HISS gives LaRh<sub>2</sub>P<sub>2</sub>(100) (space group I4/mmm, No. 139) (8.3 Å thick layer) a calculated band-gap energy of 0.0 eV.
r²SCAN predicts that a neutral chromium-on-zirconium antisite in CrTiZrN<sub>3</sub> (space group I4mm, No. 107) (calculated in a cell of 30 atoms) has a density of electronic states g(E) within roughly 0.4 eV on either side of the Fermi level of 0.361 states/eV per atom, a degree of spin polarisation around E<sub>F</sub> of -2.94 %, a total spin magnetic moment of the cell of 14.62 Bohr magnetons and a maximum site-projected spin moment of 2.663 Bohr magnetons.